We ran r2SCAN+rVV10 with HSE06 band edges on substitutional F on the Se site (FSe) in CaAg2SiSe4 in I222 (under the most favorable growth conditions for the defect) and found that its E_f(q = +1, EF = E_VBM) is 1.42 eV and its E_f(q = -1, EF = E_VBM) is 1.86 eV.